First-principles data

## Rh<sub>4</sub>Pt<sub>5</sub>Cu (#123)
DFT-r2SCAN results
states at the Fermi level: 1.17 per eV per atom

## Y2In2Ga (C2/m)
DFT-r2SCAN results
states at the Fermi level: 0.62 per eV per atom

## ordered Hg<sub>0.8</sub>Cd<sub>0.2</sub>Se (#156)
r2SCAN+rVV10 results
states at the Fermi level: 0.005 per eV per atom

## RhPt8Al2 (C2/m)
DFT-r2SCAN results
states at the Fermi level: 0.86 per eV per atom

## LaIrPF (P4/nmm)
DFT-r2SCAN results
states at the Fermi level: 0.084 per eV per atom

## CrMn<sub>4</sub>Ru (#5)
DFT-r2SCAN results
states at the Fermi level: 0.64 per eV per atom

## Ca<sub>2</sub>AlSi (#38)
DFT-r2SCAN results
states at the Fermi level: 0.29 per eV per atom

## CaPdZnGa (R3m)
DFT-r2SCAN results
states at the Fermi level: 0.51 per eV per atom